At the Boltzmann equation in PET-MAD, on a structure that the potential relaxed and DFT didn't level, Na2NiO2 (space group Cmc21) (temperature: 300) shows a relative coherence contribution to the lattice thermal conductivity at 300 K (BTE, machine-learned potential) of 5.22 %, a four-phonon scattering rate normalized to the total rate for heat-carrying phonons at 300 K (BTE with MLP force constants) of 15.4 %, a κ-weighted median phonon MFP (MLIP, BTE, 300 K) of 11.8 nm, a κ$_{L}$ along a at 300 K (MLIP, BTE) of 16.47 W m⁻¹ K⁻¹, a lattice thermal conductivity κ$_{b}$ at 300 K from BTE calculations with an ML potential of 3.20 W m⁻¹ K⁻¹ and a lattice thermal conductivity κ$_{L}$ in the c direction at 300 K from the phonon BTE with a machine learning interatomic potential of 2.73 W m⁻¹ K⁻¹. At the Boltzmann equation in PET-MAD, on a structure that the potential relaxed and DFT didn't level, ordered Ga$_{0.75}$Al$_{0.25}$N (space group Pmn2$_{1}$) (temperature: 300) shows a relative coherence contribution to the lattice thermal conductivity at 300 K (BTE, machine-learned potential) of 0.15 %, a four-phonon scattering rate normalized to the total rate for heat-carrying phonons at 300 K (BTE with MLP force constants) of 2.9 %, a κ-weighted median phonon MFP (MLIP, BTE, 300 K) of 550.7 nm, a κ$_{L}$ along a at 300 K (MLIP, BTE) of 120.69 W m⁻¹ K⁻¹, a lattice thermal conductivity κ$_{b}$ at 300 K from BTE calculations with an ML potential of 122.39 W m⁻¹ K⁻¹ and a lattice thermal conductivity κ$_{L}$ in the c direction at 300 K from the phonon BTE with a machine learning interatomic potential of 122.54 W m⁻¹ K⁻¹. At the Boltzmann equation in PET-OMat, on a structure that the potential relaxed and DFT didn't level, V$_{2}$Mg$_{5}$Na$_{3}$O$_{7}$F$_{3}$ (space group P4/mmm) (temperature: 300) shows a relative coherence contribution to the lattice thermal conductivity at 300 K (BTE, machine-learned potential) of 10.21 %, a four-phonon scattering rate normalized to the total rate for heat-carrying phonons at 300 K (BTE with MLP force constants) of 13.5 %, a κ-weighted median phonon MFP (MLIP, BTE, 300 K) of 8.9 nm, a κ$_{L}$ along a at 300 K (MLIP, BTE) of 9.49 W m⁻¹ K⁻¹, a lattice thermal conductivity κ$_{b}$ at 300 K from BTE calculations with an ML potential of 9.49 W m⁻¹ K⁻¹ and a lattice thermal conductivity κ$_{L}$ in the c direction at 300 K from the phonon BTE with a machine learning interatomic potential of 3.29 W m⁻¹ K⁻¹. At the Boltzmann equation in PET-MAD, on a structure that the potential relaxed and DFT didn't level, KBi3Al2Ge2Te4O24 (space group P-3) (temperature: 300) shows a relative coherence contribution to the lattice thermal conductivity at 300 K (BTE, machine-learned potential) of 13.19 %, a four-phonon scattering rate normalized to the total rate for heat-carrying phonons at 300 K (BTE with MLP force constants) of 5.3 %, a κ-weighted median phonon MFP (MLIP, BTE, 300 K) of 12.1 nm, a κ$_{L}$ along a at 300 K (MLIP, BTE) of 4.26 W m⁻¹ K⁻¹, a lattice thermal conductivity κ$_{b}$ at 300 K from BTE calculations with an ML potential of 4.26 W m⁻¹ K⁻¹ and a lattice thermal conductivity κ$_{L}$ in the c direction at 300 K from the phonon BTE with a machine learning interatomic potential of 0.78 W m⁻¹ K⁻¹. At the Boltzmann equation in PET-MAD, on a structure that the potential relaxed and DFT didn't level, Zn$_{2}$AsN$_{3}$ (space group Imm2) (temperature: 300) shows a relative coherence contribution to the lattice thermal conductivity at 300 K (BTE, machine-learned potential) of 0.37 %, a four-phonon scattering rate normalized to the total rate for heat-carrying phonons at 300 K (BTE with MLP force constants) of 4.4 %, a κ-weighted median phonon MFP (MLIP, BTE, 300 K) of 230.4 nm, a κ$_{L}$ along a at 300 K (MLIP, BTE) of 48.55 W m⁻¹ K⁻¹, a lattice thermal conductivity κ$_{b}$ at 300 K from BTE calculations with an ML potential of 44.83 W m⁻¹ K⁻¹ and a lattice thermal conductivity κ$_{L}$ in the c direction at 300 K from the phonon BTE with a machine learning interatomic potential of 44.10 W m⁻¹ K⁻¹. According to Boltzmann equation in PET-OMat, on a structure that the potential relaxed and DFT didn't, FeAgO$_{2}$ (space group R$\bar{3}$m) (temperature: 300) has a relative coherence contribution to the lattice thermal conductivity at 300 K (BTE, machine-learned potential) of 0.71 %, a four-phonon scattering rate normalized to the total rate for heat-carrying phonons at 300 K (BTE with MLP force constants) of 16.2 %, a κ-weighted median phonon MFP (MLIP, BTE, 300 K) of 51.4 nm, a κ$_{L}$ along a at 300 K (MLIP, BTE) of 17.06 W m⁻¹ K⁻¹, a lattice thermal conductivity κ$_{b}$ at 300 K from BTE calculations with an ML potential of 17.06 W m⁻¹ K⁻¹ and a lattice thermal conductivity κ$_{L}$ in the c direction at 300 K from the phonon BTE with a machine learning interatomic potential of 25.99 W m⁻¹ K⁻¹. According to Boltzmann equation in PET-MAD, on a structure that the potential relaxed and DFT didn't, Sn$_{3}$CsSb$_{3}$ (space group Pnma) (temperature: 300) has a relative coherence contribution to the lattice thermal conductivity at 300 K (BTE, machine-learned potential) of 6.84 %, a four-phonon scattering rate normalized to the total rate for heat-carrying phonons at 300 K (BTE with MLP force constants) of 14.3 %, a κ-weighted median phonon MFP (MLIP, BTE, 300 K) of 14.8 nm, a κ$_{L}$ along a at 300 K (MLIP, BTE) of 0.49 W m⁻¹ K⁻¹, a lattice thermal conductivity κ$_{b}$ at 300 K from BTE calculations with an ML potential of 1.96 W m⁻¹ K⁻¹ and a lattice thermal conductivity κ$_{L}$ in the c direction at 300 K from the phonon BTE with a machine learning interatomic potential of 0.34 W m⁻¹ K⁻¹. At the Boltzmann equation in PET-OMat, on a structure that the potential relaxed and DFT didn't level, AuNd2O5Rb (space group P4/mbm, #127) (temperature: 300) shows a relative coherence contribution to the lattice thermal conductivity at 300 K (BTE, machine-learned potential) of 19.31 %, a four-phonon scattering rate normalized to the total rate for heat-carrying phonons at 300 K (BTE with MLP force constants) of 12.9 %, a κ-weighted median phonon MFP (MLIP, BTE, 300 K) of 6.0 nm, a κ$_{L}$ along a at 300 K (MLIP, BTE) of 1.83 W m⁻¹ K⁻¹, a lattice thermal conductivity κ$_{b}$ at 300 K from BTE calculations with an ML potential of 1.83 W m⁻¹ K⁻¹ and a lattice thermal conductivity κ$_{L}$ in the c direction at 300 K from the phonon BTE with a machine learning interatomic potential of 2.96 W m⁻¹ K⁻¹. At the Boltzmann equation in PET-OMat, on a structure that the potential relaxed and DFT didn't level, KFePtO4 (space group P21/m) (temperature: 300) shows a relative coherence contribution to the lattice thermal conductivity at 300 K (BTE, machine-learned potential) of 4.44 %, a four-phonon scattering rate normalized to the total rate for heat-carrying phonons at 300 K (BTE with MLP force constants) of 6.6 %, a κ-weighted median phonon MFP (MLIP, BTE, 300 K) of 17.8 nm, a κ$_{L}$ along a at 300 K (MLIP, BTE) of 4.84 W m⁻¹ K⁻¹, a lattice thermal conductivity κ$_{b}$ at 300 K from BTE calculations with an ML potential of 10.50 W m⁻¹ K⁻¹ and a lattice thermal conductivity κ$_{L}$ in the c direction at 300 K from the phonon BTE with a machine learning interatomic potential of 1.85 W m⁻¹ K⁻¹. At the Boltzmann equation in PET-MAD, on a structure that the potential relaxed and DFT didn't level, Ga$_{2}$HgO$_{4}$ (space group Fd$\bar{3}$m) (temperature: 300) shows a relative coherence contribution to the lattice thermal conductivity at 300 K (BTE, machine-learned potential) of 16.00 %, a four-phonon scattering rate normalized to the total rate for heat-carrying phonons at 300 K (BTE with MLP force constants) of 8.0 %, a κ-weighted median phonon MFP (MLIP, BTE, 300 K) of 3.9 nm, a κ$_{L}$ along a at 300 K (MLIP, BTE) of 2.87 W m⁻¹ K⁻¹, a lattice thermal conductivity κ$_{b}$ at 300 K from BTE calculations with an ML potential of 2.87 W m⁻¹ K⁻¹ and a lattice thermal conductivity κ$_{L}$ in the c direction at 300 K from the phonon BTE with a machine learning interatomic potential of 2.87 W m⁻¹ K⁻¹. At the Boltzmann equation in PET-MAD, on a structure that the potential relaxed and DFT didn't level, BiCs$_{4}$Sb$_{3}$ (space group P$\bar{1}$) (temperature: 300) shows a relative coherence contribution to the lattice thermal conductivity at 300 K (BTE, machine-learned potential) of 22.03 %, a four-phonon scattering rate normalized to the total rate for heat-carrying phonons at 300 K (BTE with MLP force constants) of 17.3 %, a κ-weighted median phonon MFP (MLIP, BTE, 300 K) of 9.1 nm, a κ$_{L}$ along a at 300 K (MLIP, BTE) of 0.24 W m⁻¹ K⁻¹, a lattice thermal conductivity κ$_{b}$ at 300 K from BTE calculations with an ML potential of 0.42 W m⁻¹ K⁻¹ and a lattice thermal conductivity κ$_{L}$ in the c direction at 300 K from the phonon BTE with a machine learning interatomic potential of 0.30 W m⁻¹ K⁻¹. According to Boltzmann equation in PET-MAD, on a structure that the potential relaxed and DFT didn't, VZn$_{2}$N$_{3}$ (space group Imm2) (temperature: 300) has a relative coherence contribution to the lattice thermal conductivity at 300 K (BTE, machine-learned potential) of 0.24 %, a four-phonon scattering rate normalized to the total rate for heat-carrying phonons at 300 K (BTE with MLP force constants) of 6.4 %, a κ-weighted median phonon MFP (MLIP, BTE, 300 K) of 264.3 nm, a κ$_{L}$ along a at 300 K (MLIP, BTE) of 48.65 W m⁻¹ K⁻¹, a lattice thermal conductivity κ$_{b}$ at 300 K from BTE calculations with an ML potential of 47.38 W m⁻¹ K⁻¹ and a lattice thermal conductivity κ$_{L}$ in the c direction at 300 K from the phonon BTE with a machine learning interatomic potential of 44.73 W m⁻¹ K⁻¹. At the Boltzmann equation in PET-MAD, on a structure that the potential relaxed and DFT didn't level, CaCu2O4 (space group I41/a) (temperature: 300) shows a relative coherence contribution to the lattice thermal conductivity at 300 K (BTE, machine-learned potential) of 2.44 %, a four-phonon scattering rate normalized to the total rate for heat-carrying phonons at 300 K (BTE with MLP force constants) of 4.0 %, a κ-weighted median phonon MFP (MLIP, BTE, 300 K) of 50.7 nm, a κ$_{L}$ along a at 300 K (MLIP, BTE) of 12.93 W m⁻¹ K⁻¹, a lattice thermal conductivity κ$_{b}$ at 300 K from BTE calculations with an ML potential of 12.93 W m⁻¹ K⁻¹ and a lattice thermal conductivity κ$_{L}$ in the c direction at 300 K from the phonon BTE with a machine learning interatomic potential of 15.51 W m⁻¹ K⁻¹. At the Boltzmann equation in PET-OMat, on a structure that the potential relaxed and DFT didn't level, MnCsF$_{3}$ (space group Pm$\bar{3}$m) (temperature: 300, grain: 50) shows a relative coherence contribution to the lattice thermal conductivity at 300 K (BTE, machine-learned potential) of 9.52 %, a four-phonon scattering rate normalized to the total rate for heat-carrying phonons at 300 K (BTE with MLP force constants) of 10.5 %, a κ-weighted median phonon MFP (MLIP, BTE, 300 K) of 7.0 nm, a κ$_{L}$ along a at 300 K (MLIP, BTE) of 2.53 W m⁻¹ K⁻¹, a lattice thermal conductivity κ$_{b}$ at 300 K from BTE calculations with an ML potential of 2.53 W m⁻¹ K⁻¹ and a lattice thermal conductivity κ$_{L}$ in the c direction at 300 K from the phonon BTE with a machine learning interatomic potential of 2.53 W m⁻¹ K⁻¹. According to Boltzmann equation in PET-OMat, on a structure that the potential relaxed and DFT didn't, WCu$_{3}$O$_{6}$ (space group Pa$\bar{3}$) (temperature: 300) has a relative coherence contribution to the lattice thermal conductivity at 300 K (BTE, machine-learned potential) of 30.00 %, a four-phonon scattering rate normalized to the total rate for heat-carrying phonons at 300 K (BTE with MLP force constants) of 13.0 %, a κ-weighted median phonon MFP (MLIP, BTE, 300 K) of 32.4 nm, a κ$_{L}$ along a at 300 K (MLIP, BTE) of 1.48 W m⁻¹ K⁻¹, a lattice thermal conductivity κ$_{b}$ at 300 K from BTE calculations with an ML potential of 1.48 W m⁻¹ K⁻¹ and a lattice thermal conductivity κ$_{L}$ in the c direction at 300 K from the phonon BTE with a machine learning interatomic potential of 1.48 W m⁻¹ K⁻¹. At the Boltzmann equation in PET-MAD, on a structure that the potential relaxed and DFT didn't level, Y2Mo3O12 (space group P21/c) (temperature: 300) shows a relative coherence contribution to the lattice thermal conductivity at 300 K (BTE, machine-learned potential) of 33.00 %, a four-phonon scattering rate normalized to the total rate for heat-carrying phonons at 300 K (BTE with MLP force constants) of 5.0 %, a κ-weighted median phonon MFP (MLIP, BTE, 300 K) of 22.0 nm, a κ$_{L}$ along a at 300 K (MLIP, BTE) of 2.12 W m⁻¹ K⁻¹, a lattice thermal conductivity κ$_{b}$ at 300 K from BTE calculations with an ML potential of 1.76 W m⁻¹ K⁻¹ and a lattice thermal conductivity κ$_{L}$ in the c direction at 300 K from the phonon BTE with a machine learning interatomic potential of 1.43 W m⁻¹ K⁻¹. According to Boltzmann equation in PET-MAD, on a structure that the potential relaxed and DFT didn't, SnGa$_{2}$KP$_{3}$ (space group P3m1) (temperature: 300) has a relative coherence contribution to the lattice thermal conductivity at 300 K (BTE, machine-learned potential) of 0.52 %, a four-phonon scattering rate normalized to the total rate for heat-carrying phonons at 300 K (BTE with MLP force constants) of 10.2 %, a κ-weighted median phonon MFP (MLIP, BTE, 300 K) of 48.8 nm, a κ$_{L}$ along a at 300 K (MLIP, BTE) of 13.19 W m⁻¹ K⁻¹, a lattice thermal conductivity κ$_{b}$ at 300 K from BTE calculations with an ML potential of 13.19 W m⁻¹ K⁻¹ and a lattice thermal conductivity κ$_{L}$ in the c direction at 300 K from the phonon BTE with a machine learning interatomic potential of 3.15 W m⁻¹ K⁻¹. At the Boltzmann equation in PET-MAD, on a structure that the potential relaxed and DFT didn't level, GaZnLiSi$_{3}$AsSe (space group R$\bar{3}$m) (temperature: 300) shows a relative coherence contribution to the lattice thermal conductivity at 300 K (BTE, machine-learned potential) of 3.18 %, a four-phonon scattering rate normalized to the total rate for heat-carrying phonons at 300 K (BTE with MLP force constants) of 16.0 %, a κ-weighted median phonon MFP (MLIP, BTE, 300 K) of 37.9 nm, a κ$_{L}$ along a at 300 K (MLIP, BTE) of 10.30 W m⁻¹ K⁻¹, a lattice thermal conductivity κ$_{b}$ at 300 K from BTE calculations with an ML potential of 10.30 W m⁻¹ K⁻¹ and a lattice thermal conductivity κ$_{L}$ in the c direction at 300 K from the phonon BTE with a machine learning interatomic potential of 2.87 W m⁻¹ K⁻¹. At the Boltzmann equation in PET-MAD, on a structure that the potential relaxed and DFT didn't level, Ga$_{13}$Zn$_{4}$Cs$_{4}$Sb$_{17}$ (space group F$\bar{4}$3m) (temperature: 300) shows a relative coherence contribution to the lattice thermal conductivity at 300 K (BTE, machine-learned potential) of 4.44 %, a four-phonon scattering rate normalized to the total rate for heat-carrying phonons at 300 K (BTE with MLP force constants) of 4.8 %, a κ-weighted median phonon MFP (MLIP, BTE, 300 K) of 137.8 nm, a κ$_{L}$ along a at 300 K (MLIP, BTE) of 3.61 W m⁻¹ K⁻¹, a lattice thermal conductivity κ$_{b}$ at 300 K from BTE calculations with an ML potential of 3.61 W m⁻¹ K⁻¹ and a lattice thermal conductivity κ$_{L}$ in the c direction at 300 K from the phonon BTE with a machine learning interatomic potential of 3.61 W m⁻¹ K⁻¹. According to Boltzmann equation in PET-OMat, on a structure that the potential relaxed and DFT didn't, AlFeB$_{2}$O$_{6}$ (space group P312) (temperature: 300, grain: 20) has a relative coherence contribution to the lattice thermal conductivity at 300 K (BTE, machine-learned potential) of 2.18 %, a four-phonon scattering rate normalized to the total rate for heat-carrying phonons at 300 K (BTE with MLP force constants) of 3.3 %, a κ-weighted median phonon MFP (MLIP, BTE, 300 K) of 29.8 nm, a κ$_{L}$ along a at 300 K (MLIP, BTE) of 14.23 W m⁻¹ K⁻¹, a lattice thermal conductivity κ$_{b}$ at 300 K from BTE calculations with an ML potential of 14.23 W m⁻¹ K⁻¹ and a lattice thermal conductivity κ$_{L}$ in the c direction at 300 K from the phonon BTE with a machine learning interatomic potential of 14.20 W m⁻¹ K⁻¹. According to Boltzmann equation in PET-MAD, on a structure that the potential relaxed and DFT didn't, Si$_{3}$As$_{4}$ (space group C2/m) (temperature: 300) has a relative coherence contribution to the lattice thermal conductivity at 300 K (BTE, machine-learned potential) of 0.40 %, a four-phonon scattering rate normalized to the total rate for heat-carrying phonons at 300 K (BTE with MLP force constants) of 8.0 %, a κ-weighted median phonon MFP (MLIP, BTE, 300 K) of 105.9 nm, a κ$_{L}$ along a at 300 K (MLIP, BTE) of 4.97 W m⁻¹ K⁻¹, a lattice thermal conductivity κ$_{b}$ at 300 K from BTE calculations with an ML potential of 33.03 W m⁻¹ K⁻¹ and a lattice thermal conductivity κ$_{L}$ in the c direction at 300 K from the phonon BTE with a machine learning interatomic potential of 8.04 W m⁻¹ K⁻¹. According to Boltzmann equation in PET-OMat, on a structure that the potential relaxed and DFT didn't, Mn$_{5}$Co$_{3}$O$_{9}$ (space group P2$_{1}$) (temperature: 300) has a relative coherence contribution to the lattice thermal conductivity at 300 K (BTE, machine-learned potential) of 18.33 %, a four-phonon scattering rate normalized to the total rate for heat-carrying phonons at 300 K (BTE with MLP force constants) of 9.6 %, a κ-weighted median phonon MFP (MLIP, BTE, 300 K) of 23.1 nm, a κ$_{L}$ along a at 300 K (MLIP, BTE) of 2.64 W m⁻¹ K⁻¹, a lattice thermal conductivity κ$_{b}$ at 300 K from BTE calculations with an ML potential of 3.25 W m⁻¹ K⁻¹ and a lattice thermal conductivity κ$_{L}$ in the c direction at 300 K from the phonon BTE with a machine learning interatomic potential of 3.13 W m⁻¹ K⁻¹. At the Boltzmann equation in PET-MAD, on a structure that the potential relaxed and DFT didn't level, GaZnHgCuTe$_{4}$ (space group I$\bar{4}$) (temperature: 300) shows a relative coherence contribution to the lattice thermal conductivity at 300 K (BTE, machine-learned potential) of 2.24 %, a four-phonon scattering rate normalized to the total rate for heat-carrying phonons at 300 K (BTE with MLP force constants) of 15.3 %, a κ-weighted median phonon MFP (MLIP, BTE, 300 K) of 110.9 nm, a κ$_{L}$ along a at 300 K (MLIP, BTE) of 3.08 W m⁻¹ K⁻¹, a lattice thermal conductivity κ$_{b}$ at 300 K from BTE calculations with an ML potential of 3.08 W m⁻¹ K⁻¹ and a lattice thermal conductivity κ$_{L}$ in the c direction at 300 K from the phonon BTE with a machine learning interatomic potential of 2.77 W m⁻¹ K⁻¹. According to Boltzmann equation in PET-MAD, on a structure that the potential relaxed and DFT didn't, InBa$_{11}$Sb$_{9}$ (space group Iba2) (temperature: 300) has a relative coherence contribution to the lattice thermal conductivity at 300 K (BTE, machine-learned potential) of 41.49 %, a four-phonon scattering rate normalized to the total rate for heat-carrying phonons at 300 K (BTE with MLP force constants) of 7.1 %, a κ-weighted median phonon MFP (MLIP, BTE, 300 K) of 20.2 nm, a κ$_{L}$ along a at 300 K (MLIP, BTE) of 0.43 W m⁻¹ K⁻¹, a lattice thermal conductivity κ$_{b}$ at 300 K from BTE calculations with an ML potential of 0.39 W m⁻¹ K⁻¹ and a lattice thermal conductivity κ$_{L}$ in the c direction at 300 K from the phonon BTE with a machine learning interatomic potential of 0.47 W m⁻¹ K⁻¹. According to Boltzmann equation in PET-OMat, on a structure that the potential relaxed and DFT didn't, CuLu$_{2}$BaO$_{5}$ (space group Pnma) (temperature: 300) has a relative coherence contribution to the lattice thermal conductivity at 300 K (BTE, machine-learned potential) of 15.69 %, a four-phonon scattering rate normalized to the total rate for heat-carrying phonons at 300 K (BTE with MLP force constants) of 5.8 %, a κ-weighted median phonon MFP (MLIP, BTE, 300 K) of 34.4 nm, a κ$_{L}$ along a at 300 K (MLIP, BTE) of 3.67 W m⁻¹ K⁻¹, a lattice thermal conductivity κ$_{b}$ at 300 K from BTE calculations with an ML potential of 3.10 W m⁻¹ K⁻¹ and a lattice thermal conductivity κ$_{L}$ in the c direction at 300 K from the phonon BTE with a machine learning interatomic potential of 3.27 W m⁻¹ K⁻¹. At the Boltzmann equation in PET-MAD, on a structure that the potential relaxed and DFT didn't level, Mo$_{3}$ZnCaO$_{8}$ (space group P6$_{3}$mc) (temperature: 300) shows a relative coherence contribution to the lattice thermal conductivity at 300 K (BTE, machine-learned potential) of 4.00 %, a four-phonon scattering rate normalized to the total rate for heat-carrying phonons at 300 K (BTE with MLP force constants) of 4.0 %, a κ-weighted median phonon MFP (MLIP, BTE, 300 K) of 63.6 nm, a κ$_{L}$ along a at 300 K (MLIP, BTE) of 11.07 W m⁻¹ K⁻¹, a lattice thermal conductivity κ$_{b}$ at 300 K from BTE calculations with an ML potential of 11.07 W m⁻¹ K⁻¹ and a lattice thermal conductivity κ$_{L}$ in the c direction at 300 K from the phonon BTE with a machine learning interatomic potential of 7.02 W m⁻¹ K⁻¹. At the Boltzmann equation in PET-MAD, on a structure that the potential relaxed and DFT didn't level, ZnSi$_{2}$B$_{12}$ (space group Pnma) (temperature: 300, grain: 20) shows a relative coherence contribution to the lattice thermal conductivity at 300 K (BTE, machine-learned potential) of 13.84 %, a four-phonon scattering rate normalized to the total rate for heat-carrying phonons at 300 K (BTE with MLP force constants) of 5.9 %, a κ-weighted median phonon MFP (MLIP, BTE, 300 K) of 6.7 nm, a κ$_{L}$ along a at 300 K (MLIP, BTE) of 2.94 W m⁻¹ K⁻¹, a lattice thermal conductivity κ$_{b}$ at 300 K from BTE calculations with an ML potential of 5.50 W m⁻¹ K⁻¹ and a lattice thermal conductivity κ$_{L}$ in the c direction at 300 K from the phonon BTE with a machine learning interatomic potential of 3.98 W m⁻¹ K⁻¹. According to Boltzmann equation in PET-MAD, on a structure that the potential relaxed and DFT didn't, VNa$_{3}$O$_{4}$ (space group Pmn2$_{1}$) (temperature: 300) has a relative coherence contribution to the lattice thermal conductivity at 300 K (BTE, machine-learned potential) of 14.03 %, a four-phonon scattering rate normalized to the total rate for heat-carrying phonons at 300 K (BTE with MLP force constants) of 19.2 %, a κ-weighted median phonon MFP (MLIP, BTE, 300 K) of 18.0 nm, a κ$_{L}$ along a at 300 K (MLIP, BTE) of 3.57 W m⁻¹ K⁻¹, a lattice thermal conductivity κ$_{b}$ at 300 K from BTE calculations with an ML potential of 2.54 W m⁻¹ K⁻¹ and a lattice thermal conductivity κ$_{L}$ in the c direction at 300 K from the phonon BTE with a machine learning interatomic potential of 3.73 W m⁻¹ K⁻¹. According to Boltzmann equation in PET-MAD, on a structure that the potential relaxed and DFT didn't, RbGaSb4 (space group Pnma) (temperature: 300) has a relative coherence contribution to the lattice thermal conductivity at 300 K (BTE, machine-learned potential) of 5.95 %, a four-phonon scattering rate normalized to the total rate for heat-carrying phonons at 300 K (BTE with MLP force constants) of 14.6 %, a κ-weighted median phonon MFP (MLIP, BTE, 300 K) of 15.5 nm, a κ$_{L}$ along a at 300 K (MLIP, BTE) of 0.71 W m⁻¹ K⁻¹, a lattice thermal conductivity κ$_{b}$ at 300 K from BTE calculations with an ML potential of 2.52 W m⁻¹ K⁻¹ and a lattice thermal conductivity κ$_{L}$ in the c direction at 300 K from the phonon BTE with a machine learning interatomic potential of 0.58 W m⁻¹ K⁻¹. At the Boltzmann equation in PET-MAD, on a structure that the potential relaxed and DFT didn't level, AlLi$_{2}$Na$_{3}$KAs$_{3}$ (space group P$\bar{1}$) (temperature: 300) shows a relative coherence contribution to the lattice thermal conductivity at 300 K (BTE, machine-learned potential) of 39.40 %, a four-phonon scattering rate normalized to the total rate for heat-carrying phonons at 300 K (BTE with MLP force constants) of 14.4 %, a κ-weighted median phonon MFP (MLIP, BTE, 300 K) of 7.5 nm, a κ$_{L}$ along a at 300 K (MLIP, BTE) of 0.84 W m⁻¹ K⁻¹, a lattice thermal conductivity κ$_{b}$ at 300 K from BTE calculations with an ML potential of 0.77 W m⁻¹ K⁻¹ and a lattice thermal conductivity κ$_{L}$ in the c direction at 300 K from the phonon BTE with a machine learning interatomic potential of 0.58 W m⁻¹ K⁻¹. According to Boltzmann equation in PET-MAD, on a structure that the potential relaxed and DFT didn't, CdIn2SnP4 (space group I-4) (temperature: 300) has a relative coherence contribution to the lattice thermal conductivity at 300 K (BTE, machine-learned potential) of 0.43 %, a four-phonon scattering rate normalized to the total rate for heat-carrying phonons at 300 K (BTE with MLP force constants) of 17.5 %, a κ-weighted median phonon MFP (MLIP, BTE, 300 K) of 448.4 nm, a κ$_{L}$ along a at 300 K (MLIP, BTE) of 26.64 W m⁻¹ K⁻¹, a lattice thermal conductivity κ$_{b}$ at 300 K from BTE calculations with an ML potential of 26.64 W m⁻¹ K⁻¹ and a lattice thermal conductivity κ$_{L}$ in the c direction at 300 K from the phonon BTE with a machine learning interatomic potential of 25.14 W m⁻¹ K⁻¹. At the Boltzmann equation in PET-MAD, on a structure that the potential relaxed and DFT didn't level, orthorhombic ZnSnN2 (space group Pna21) (temperature: 300) shows a relative coherence contribution to the lattice thermal conductivity at 300 K (BTE, machine-learned potential) of 0.53 %, a four-phonon scattering rate normalized to the total rate for heat-carrying phonons at 300 K (BTE with MLP force constants) of 5.3 %, a κ-weighted median phonon MFP (MLIP, BTE, 300 K) of 237.4 nm, a κ$_{L}$ along a at 300 K (MLIP, BTE) of 44.98 W m⁻¹ K⁻¹, a lattice thermal conductivity κ$_{b}$ at 300 K from BTE calculations with an ML potential of 43.63 W m⁻¹ K⁻¹ and a lattice thermal conductivity κ$_{L}$ in the c direction at 300 K from the phonon BTE with a machine learning interatomic potential of 49.28 W m⁻¹ K⁻¹.